Formula	Space group	Functional	Result
SrMg2S3	P-3m1	r2SCAN meta-GGA	average phonon frequency of the Sr atoms 134 cm^-1; average phonon frequency of the Mg atoms 198 cm^-1; average phonon frequency of the S atoms 219 cm^-1
ErVO4	I41/a	r2SCAN meta-GGA	average phonon frequency of the Er atoms 129 cm^-1; average phonon frequency of the V atoms 407 cm^-1; average phonon frequency of the O atoms 449 cm^-1
BaGa2H2	P-3m1	r2SCAN meta-GGA	average phonon frequency of the Ba atoms 87 cm^-1; average phonon frequency of the Ga atoms 147 cm^-1; average phonon frequency of the H atoms 1000 cm^-1
Ba3Ge2B6O16	P-1	r2SCAN meta-GGA	average phonon frequency of the Ba atoms 100 cm^-1; average phonon frequency of the Ge atoms 309 cm^-1; average phonon frequency of the B atoms 848 cm^-1; average phonon frequency of the O atoms 524 cm^-1
BaMnGaF7	C2/c	r²SCAN+U	average phonon frequency of the Ba atoms 94 cm^-1; average phonon frequency of the Mn atoms 188 cm^-1; average phonon frequency of the Ga atoms 261 cm^-1; average phonon frequency of the F atoms 287 cm^-1
MgNiF6	R-3	r²SCAN+U	average phonon frequency of the Mg atoms 313 cm^-1; average phonon frequency of the Ni atoms 404 cm^-1; average phonon frequency of the F atoms 345 cm^-1
KNO3-IV	-	r2SCAN meta-GGA	average phonon frequency of the K atoms 120 cm^-1; average phonon frequency of the N atoms 937 cm^-1; average phonon frequency of the O atoms 457 cm^-1
NASICON-type NaZr2(AsO4)3	-	r2SCAN meta-GGA	average phonon frequency of the Na atoms 142 cm^-1; average phonon frequency of the Zr atoms 231 cm^-1; average phonon frequency of the As atoms 344 cm^-1; average phonon frequency of the O atoms 449 cm^-1
Na4BiPu3S8	R-3m	r2SCAN meta-GGA	average phonon frequency of the Na atoms 142 cm^-1; average phonon frequency of the Bi atoms 77 cm^-1; average phonon frequency of the Pu atoms 85 cm^-1; average phonon frequency of the S atoms 204 cm^-1
LuCuS2	Pnma	r2SCAN meta-GGA	average phonon frequency of the Lu atoms 101 cm^-1; average phonon frequency of the Cu atoms 103 cm^-1; average phonon frequency of the S atoms 253 cm^-1
NiRhAs	P4/nmm	r2SCAN meta-GGA	average phonon frequency of the Ni atoms 204 cm^-1; average phonon frequency of the Rh atoms 137 cm^-1; average phonon frequency of the As atoms 202 cm^-1
K3Sc3SnS8	R-3m	r2SCAN meta-GGA	average phonon frequency of the K atoms 122 cm^-1; average phonon frequency of the Sc atoms 202 cm^-1; average phonon frequency of the Sn atoms 129 cm^-1; average phonon frequency of the S atoms 229 cm^-1
AgAlCr4Se8	F-43m	r2SCAN meta-GGA	average phonon frequency of the Ag atoms 99 cm^-1; average phonon frequency of the Al atoms 281 cm^-1; average phonon frequency of the Cr atoms 222 cm^-1; average phonon frequency of the Se atoms 159 cm^-1
Ho2SiO4Se	Pbcm	r2SCAN meta-GGA	average phonon frequency of the Ho atoms 123 cm^-1; average phonon frequency of the Si atoms 591 cm^-1; average phonon frequency of the O atoms 493 cm^-1; average phonon frequency of the Se atoms 142 cm^-1
MgZrPt2Bi2	I-42d	r2SCAN meta-GGA	mean vibrational frequency 131 cm^-1; equivalent Debye temperature for the first phonon frequency moment 251 K; largest gap in the phonon spectrum 32 cm^-1; ZPE 24.4 meV per atom; isochoric specific heat capacity (298 K) 0.156 kJ/(kg K)
HfGeO4	I41/amd	r2SCAN meta-GGA	average phonon frequency of the Hf atoms 162 cm^-1; average phonon frequency of the Ge atoms 317 cm^-1; average phonon frequency of the O atoms 481 cm^-1